First-principles data

[PBEsol on r2SCAN geometries] Si(100)-(2×1), with one H on each dimer atom, one impact of a neutral 25 eV H atom, incident along the normal, on a line that passes 1.92 Å from Si 1.2 Å below the top and 0.14 Å from Si 2.5 Å below the top, slab at 0 K, at the moment of the greatest force on the projectile (remark: not checked against measurements; the pseudopotentials make the closest collision's repulsion too low; one trajectory, not a mean): potential energy (relative to the slab at rest and the projectile far away) = 22.57 eV